{"compound": "Y3Cu4Ge4", "space_group": "Immm", "method": "DFT (PBEsol)", "elastic Debye temperature [K]": 414.9}